DFT results

| Formula | Space group | Case | Functional | Remark | Formation enthalpy [eV] |
|---|---|---|---|---|---|
| Al9Cu2Ni2Pt2 | P-3m1 | neutral Al vacancy (V_Al) (next to 6 Al, 4 Cu and 1 Pt), 45-atom host supercell, chemical potentials taken from the elemental phases | r2SCAN meta-GGA | - | 1.65 |
| Cd3Pb3S4Se2 | Cm | neutral Pb vacancy (V_Pb) (site 1 of 3), 36-atom host supercell, chemical potentials taken from the elemental phases | r2SCAN meta-GGA | - | 2.54 |
| Al2CaCu2 | I4/mmm | neutral Cu vacancy (V_Cu) (4-fold site), 30-atom host supercell, chemical potentials taken from the elemental phases | vdW-DF2 | doubtful: it includes the strain energy of another functional's geometry | 0.28 |
| Rh7Ru5 | P2/m | neutral Ru vacancy (V_Ru) (next to 6 Rh and 6 Ru), supercell size: 24 atoms, chemical potential limit: Ru-rich | HSE06 hybrid DFT | doubtful: it includes the strain energy of another functional's geometry | 2.82 |